Computed values

At the DFT-PBEsol level, monoclinic GeSi3O8 (space group C2/m, #12) (under biaxial strain of -1% in the (100) plane) shows a longest distance from O to its first shell of neighbours of 1.896 Å and a strain normal to the (100) plane of 1.003 %. At the DFT-PBE level, orthorhombic Sr2Ti2O3Se3 (space group Cmmm, #65) (pressurized to 6 GPa) shows a longest distance from O to its first shell of neighbours of 1.930 Å and a change in volume of -5.785 %. At the DFT-r2SCAN level, triclinic CdSnSiGeO7 (space group P1, #1) (-2.4% strain applied along the [010] axis) shows a longest distance from O to its first shell of neighbours of 1.764 Å and a mean transverse strain of 0.888 %. At the DFT-PBEsol level, orthorhombic Cd2MnO4 (space group Fmmm, #69) (pressurized to 5 GPa) shows a longest distance from O to its first shell of neighbours of 2.157 Å and a change in volume of -2.618 %. According to DFT-PBE, β-Li2SO4 (space group P21/c) (-3% uniaxial strain along [010]) has a longest distance from O to its first shell of neighbours of 1.493 Å and a mean transverse strain of 0.992 %. At the DFT-PBEsol level, orthorhombic Mg2CrMoO8 (space group Amm2, #38) (-1.5% strain applied along the [100] axis) shows a longest distance from O to its first shell of neighbours of 1.793 Å and a mean transverse strain of 0.269 %. At the DFT-PBEsol level, ScAlO3 perovskite (space group Pnma, #62) (under biaxial strain of -0.75% in the (010) plane) shows a longest distance from O to its first shell of neighbours of 2.297 Å and a strain normal to the (010) plane of 0.717 %. According to DFT-PBEsol, M'-YTaO4 (under biaxial strain of +3% in the (100) plane) has a longest distance from O to its first shell of neighbours of 2.002 Å and a strain normal to the (100) plane of -2.017 %.